compound  symmetry  functional  result
Zn3TeSe2  Cc, monoclinic  r2SCAN+rVV10  energy of the cheapest swap of two unlike atoms 5.05 eV
Bi2AsS2  C2/m  r2SCAN+rVV10  bulk modulus 38 GPa